First-principles data

[HSE06 on r2SCAN geometries] amorphous In-Ga-Zn-O (In:Ga:Zn = 1:1:2), Zn atom (bonded to 4 O at 1.94 to 2.04 Å), defect-free, quenched sample 3 (remark: such values missed their lab check; a learned potential made the glass): quadrupole coupling C_Q of ⁶⁷Zn = -13.3 MHz
[LAK on r2SCAN geometries] amorphous InGaZnO4 of low density (5.24 g/cm³), Zn atom (neighbours O at 1.91, 1.98, 2.01 and 2.09 Å; nearest metal Zn at 3.11 Å; 2.3 Å from the defect) at an O vacancy (charge +2; the missing O was bonded to 2 In and 1 Zn; nearest metals In at 2.0 Å, In at 2.1 Å, Zn at 2.3 Å, Ga at 3.1 Å and Zn at 3.2 Å) (remark: such values missed their lab check; a learned potential made the glass; includes a lasting rearrangement of the glass): quadrupole coupling C_Q of ⁶⁷Zn = 20.0 MHz, field-gradient asymmetry η = 0.58
[LAK on r2SCAN geometries] amorphous In-Ga-Zn oxide (In:Ga:Zn = 4:2:3), Zn atom (neighbours O at 1.91, 2.02, 2.14 and 2.22 Å; H at 1.76 Å; nearest metal Zn at 2.72 Å; 1.76 Å from the defect) at interstitial H (charge -1; as H on metal; nearest metals Zn at 1.8 Å, In at 1.9 Å, Zn at 3.0 Å, Zn at 3.1 Å and In at 3.2 Å) (remark: such values missed their lab check; a learned potential made the glass; usually not the lowest form at this charge): quadrupole coupling C_Q of ⁶⁷Zn = -23.1 MHz, field-gradient asymmetry η = 0.68
[LAK on r2SCAN geometries] amorphous In-Ga-Zn-O (In:Ga:Zn = 5:1:3), Zn atom (bonded to 4 O; 3.40 Å from the defect) at an O vacancy (charge +2; the missing O was bonded to 1 Ga and 2 Zn; nearest metals Zn at 2.4 Å, Ga at 2.5 Å, Zn at 2.7 Å, Zn at 3.0 Å and Zn at 3.4 Å) (remark: such values missed their lab check; a learned potential made the glass; includes a lasting rearrangement of the glass): quadrupole coupling C_Q of ⁶⁷Zn = -16.7 MHz
[HSE06 on r2SCAN geometries] indium zinc oxide (amorphous, 1 In per 3 Zn), Zn atom (bonded to 4 O; 2.41 Å from the defect) at an O vacancy holding one H (charge -1; as H on metal; the missing O was bonded to 4 Zn; nearest metals Zn at 1.3 Å, Zn at 1.7 Å, Zn at 1.7 Å, Zn at 2.8 Å and In at 3.3 Å) (remark: such values missed their lab check; a learned potential made the glass; it may ionize in a larger cell; metals trap two of the electrons, and in HSE06 such forms are almost never as stable as charge +1; includes a lasting rearrangement of the glass): quadrupole coupling C_Q of ⁶⁷Zn = 31.4 MHz
[LAK on r2SCAN geometries] amorphous In-Ga-Zn-O (In:Ga:Zn = 1:3:6), Zn atom (bonded to 3 O and 1 H; to 4 O without the defect; 1.69 Å from the defect) at interstitial H (charge -1; as H on metal; nearest metals Zn at 1.6 Å, Zn at 1.7 Å, Zn at 2.7 Å, Zn at 3.0 Å and Zn at 3.0 Å) (remark: such values missed their lab check; a learned potential made the glass; usually not the lowest form at this charge; the sign means little, as η is near 1): quadrupole coupling C_Q of ⁶⁷Zn = 22.9 MHz
[r2SCAN] amorphous In-Ga-Zn-O (In:Ga:Zn = 5:1:6), Zn atom (neighbours O at 1.97, 2.00, 2.09 and 2.19 Å; H at 1.82 Å; nearest metal In at 3.02 Å; 1.82 Å from the defect) at an O vacancy holding two H (charge 0; as two H on metals; the missing O was bonded to 1 In and 3 Zn; nearest metals Zn at 1.9 Å, Zn at 1.9 Å, In at 2.1 Å, Zn at 2.2 Å and In at 3.6 Å) (remark: such values missed their lab check; a learned potential made the glass): quadrupole coupling C_Q of ⁶⁷Zn = 23.0 MHz, field-gradient asymmetry η = 0.56
[LAK on r2SCAN geometries] amorphous In-Ga-Zn oxide (In:Ga:Zn = 3:1:2), Zn atom (bonded to 4 O; to 5 O without the defect; 2.63 Å from the defect) at an O vacancy (charge +2; the missing O was bonded to 1 In, 1 Ga and 2 Zn; nearest metals Zn at 2.6 Å, Zn at 2.9 Å, Ga at 3.1 Å, In at 3.1 Å and In at 3.4 Å) (remark: such values missed their lab check; a learned potential made the glass; includes a lasting rearrangement of the glass): quadrupole coupling C_Q of ⁶⁷Zn = 15.5 MHz